Simulation summary

## Si, Al_{Si}–Sn_{Si} complex, in its lowest form at each charge
r2SCAN results
remark: the pair may not be bound
(0/-) acceptor level above the valence band: 0.08 eV
pressure coefficient of ε(0/-1) − EV: -1 meV/GPa
shift per unit pressure of the (0/-1) trap depth measured from the conduction band edge, EC − ET: -17 meV/GPa

## InGaZnO4 in P2/m, Pt on Ga's site, with its cations ordered, net spin 1 μB at charge +2 and 0 μB at charge +1
r2SCAN results
remark: one charge would lose its carrier to a band; this method missed its lab check
(2+/+) double donor level above the valence band: -0.19 eV
(2+/+) double donor level below the conduction band: 1.98 eV

## ordered Hf0.5Zr0.5O2 in Cmmm, point defect C_{Zr}
r2SCAN with HSE06 band edges + a polaron self-interaction correction results
remark: the host's gap may be too narrow; the carriers probably lie mostly on the host's atoms
(+/0) donor level above the valence band: 0.93 eV
(+/0) donor level below the conduction band: 4.37 eV

## quartz (SiO2) in P3_221, point defect Sn_{Si}
r2SCAN with HSE06 band edges + a polaron self-interaction correction results
remark: the host's gap may be too narrow
(+/0) donor level above the valence band: 0.91 eV
(+/0) donor level below the conduction band: 6.88 eV